Calculated properties

Si2N2O on (001)-oriented Si, Si atom (bonded to 2 O at 1.62 to 1.66 Å, 1 N at 1.73 Å and 1 Si at 2.59 Å; 1.3 Å from the defect's centre; 3.3 Å into the amorphous Si2N2O from the interface) at an O vacancy (charge 0; 2.8 Å into the amorphous Si2N2O from the interface) in a stack by HSE06 hybrid DFT (remark: one small model of the interface) → ground-state intrinsic atomic orbital (IAO) charge on the silicon atom 1.23 e
Al2O3 on (001)-oriented Ge, O atom (bonded to 3 Al at 1.70 to 1.87 Å; 2.5 Å from the defect's centre; 3.1 Å into the amorphous Al2O3 from the interface) at an O vacancy (charge 0; 3.5 Å into the amorphous Al2O3 from the interface) in a stack by HSE06 hybrid DFT (remark: one small model of the interface) → ground-state intrinsic atomic orbital (IAO) charge on the oxygen atom -0.91 e
hydroxylated α-Al2O3(0001) (15.3 bridging OH/nm²), band of the O-H stretch of weakly hydrogen-bonded OH bonded to two Al (the higher in wavenumber of 2 such; one mode per cell) at the reacting site before the step O-SiMe3* + Al2Me6 → O-Al2Me5* + SiMe4 (earlier: SiMe3(NMe2) binds at O-H and loses NMe2 as HNMe2), A_cell = 1.4 nm² by DFT (PBEsol) (remark: not checked against measurements) → infrared intensity per cell for polarization perpendicular to the surface 59 km/mol
the gas-phase ligand exchange WOF4 + In(CH3)3 → WO(CH3)F3 + In(CH3)2F by r2SCAN-D4//ωB97X-D3(BJ) (remark: not checked against measurements) → enthalpy of the singlet transition state for step 2 of 2 relative to the separated reactants at 298 K 10.1 kJ/mol
reaction Ru(Me-amd)2(CO)2* → Ru(CH3NC(CH3)NCH2)(Me-amd)(CO)2* + H* on Ru(0001) precovered with 4.4 C2H5 per nm², 1.59 nm² cell, Me-amd: N,N'-dimethylacetamidinate by r2SCAN+rVV10//rev-vdW-DF2 (remark: the same calculation in rev-vdW-DF2 missed its lab check on clean surfaces' barriers; the layer rearranges into a higher form than its reference, and a lower one may exist; the search may have missed a lower arrangement of the layer; it binds differently on the clean surface) → coverage-induced shift of the transition-state energy from its clean-surface value, both relative to the gas phase 3.06 eV
dinickel silicide (space group Pnma), interstitial B diffusion, highest saddle point for diffusion in the (100) plane, B coordinated by 4 Ni and 2 Si by r2SCAN meta-GGA → B Bader charge -0.68 e, QTAIM atomic basin volume of B 8.1 Å3
gallium zinc oxide (amorphous, 2 Ga per 1 Zn), Ga atom (bonded to 4 O; 3.33 Å from the defect) at interstitial H (charge -1; as a hydroxyl; nearest metals Ga at 2.5 Å, Zn at 2.5 Å, Ga at 2.5 Å, Ga at 2.7 Å and Ga at 2.8 Å) by r2SCAN meta-GGA (remark: such values missed their lab check; a learned potential made the glass; metals trap two of the electrons) → quadrupole interaction constant C_Q of the ⁷¹Ga nucleus -7.5 MHz, electric-field-gradient (EFG) asymmetry η 0.52
reaction SiHCl3* → SiHCl2* + Cl* on Si-terminated MnP-type RhSi(011) (axes b < a < c) precovered with 3.8 PF3 per nm², lateral cell area: 1.58 nm² by optB88-vdW//rev-vdW-DF2 (remark: the same calculation in rev-vdW-DF2 missed its lab check on clean surfaces' barriers) → Ea from the adsorbed reactant 1.35 eV, energy of the activated complex relative to the reactant in the gas phase 0.77 eV
HfZrO4 (space group Pc), interstitial N, net spin 0 μB at charge +5 and 1 μB at charge +4, in a metastable form at charge +5 by HISS (remark: a lower electronic state was found; one charge is never the lowest (negative U); an unsure charge correction; a lower structure may be missing; the host also self-traps holes; such values missed their lab check) → vertical valence-band-to-defect transition energy, initial charge +5 2.27 eV
indium zinc oxide (amorphous, 2 In per 1 Zn), In atom (bonded to 4 O; 3.71 Å from the defect) at an O vacancy (charge 0; the missing O was bonded to 4 In; nearest metals In at 1.7 Å, In at 2.4 Å, In at 2.5 Å, In at 2.8 Å and Zn at 3.7 Å) by r2SCAN meta-GGA (remark: such values missed their lab check, which had only other elements; a learned potential made the glass; includes a lasting rearrangement of the glass) → indium-115 quadrupolar coupling C_Q 361 MHz, electric-field-gradient (EFG) asymmetry η 0.31
bare zinc-blende ZnS(110), surface Zn atom (bonded to 3 S, and to O of the adsorbate; 0.3 Å below the adsorbate-free surface's top heavy atom) beside intact adsorbed MeOH, at a coverage of 0.82/nm² by r2SCAN on r2SCAN+rVV10 geometries → Bader atomic charge q(Zn) in the electronic ground state 1.01 e, Bader charge on core-ionised Zn, counting the hole's positive charge 1.52 e
W2 cluster adsorbed on clean GaAs(110), lowest-energy motif found, surface reactions not excluded by r2SCAN+rVV10 (remark: this method missed its lab check; may include a change of the surface itself; an atom lies within the surface; it reacts with the surface, and a lower structure may well be missing) → Eb/n relative to isolated adatoms (positive = attractive) 0.77 eV